[EAM (force field)] Co₃Au(111) surface [Pm-3m], 6.3 Å film: surface energy = 1.59 J/m²
[r2SCAN meta-GGA] ordered ZnS₀.₅Se₀.₅ [R3m]: lattice constant a = 3.906 Å, lattice constant c = 19.16 Å
[PBE+D3(BJ)] C, nitrogen substitutional (N_{C}) in a sheet, 1 in 32: work function = 3.25 eV
[PET-OMat-S (machine-learned potential)] InAl4P3As2 [Cm], (010) surface, 6.0 Å film: surface energy = 0.76 J/m²
[DFT-LDA] PdNiAl₃(11-20) surface [P3m1], 4.1 Å film: surface energy = 1.75 J/m²
[r2SCAN meta-GGA] Cd₅ZnS₅Se [P2], chlorine at the sulfur position (Cl_{S}) (site 2 of 3), 1 in 10 (remark: doubtful: it includes the strain energy of another functional's geometry): substitution energy = 0.84 eV
[DFT (PBEsol)] ordered CoGe₀.₂₅Si₀.₇₅ [R3], indium at the germanium position (In_{Ge}), 1 in 4: substitution energy = 1.70 eV
[DFT (PBEsol)] R8 Ge(11-20) surface [R-3], 6.2 Å film, hydrogen-capped: electron affinity = 3.66 eV